Calculated properties

r²SCAN on r²SCAN+rVV10 geometries predicts that an I atom (bonded to Si; accepting an H bond from O) of intact adsorbed SiH2I2 on hydroxyl-covered wurtzite-type ZnO(0001) bearing 5.6 bridge-bonded OH groups per square nanometer (at a coverage of 0.92/nm²) (remark: the slab has an unscreened polarization field; at best metastable, as a reacted form is lower; a bond of the surface opens) has a Bader effective charge of iodine in the ground state of -0.61 e, a Bader charge of I with the core hole (hole charge included) of 0.08 e and an increase in the adsorbate's Bader electron population with the core hole (an overestimate of the charge transfer) of 0.18.